Calculated properties

Within PBE, Y2CoAl8 (P4/mmm) is found to have a density of states within about 0.4 eV of the Fermi level of 0.328 states/eV per atom.